We ran MACE-MPA-0 (machine-learned potential) on Hf3ZrO2 (space group Imma) (remark: doubtful: the cell and its end members may not have kept one structure) and found that its mixing enthalpy with respect to P42/mnm Zr₂O and P42/mnm Hf₂O is -1.271 meV atom⁻¹.